| Crystal | Space group | Functional | Band gap by PBE0 [eV] |
|---|---|---|---|
| LiEuF3 | Pnma | PBE0 | 4.60 |